Simulation summary

Ge3Si3C2 in Pm, +1% biaxial strain in the (001) plane | HSE06 | density of states N(E) averaged over approximately E_F ± 0.2 eV 0.067 states/eV per atom
monoclinic MoHf2Si2 in C2/m, in the unit cell of Hf2FeSi2 | GGA-PBEsol | density of states N(E) averaged over approximately E_F ± 0.2 eV 0.632 states/eV per atom
cubic TiKCs2F6 in Fm-3m, biaxial ε_∥ = -0.75%, (111) plane | GGA-PBEsol (remark: doubtful: the cells may be in different spin or electronic states, so their differences needn't come from the stated change) | density of states N(E) averaged over approximately E_F ± 0.2 eV 0.729 states/eV per atom | energy difference ΔE with respect to the unstrained lattice -0.434 meV per atom
orthorhombic SnCu2Se2Te in Imm2 | OFR2 | density of states N(E) averaged over approximately E_F ± 0.2 eV 0.067 states/eV per atom